Computed values

compound & space group & case & method & lowest optical phonon at the zone centre (negative if imaginary) [cm⁻¹] \\
\hline
monoclinic CoMnV$_{2}$O$_{7}$ & C2 & - & SevenNet-l3i5 (machine-learned potential) & 71.33 \\
trigonal Se & P3$_{1}$21 & +0.75% (0001) biaxial strain & PBE+D3(BJ) & 125.6 \\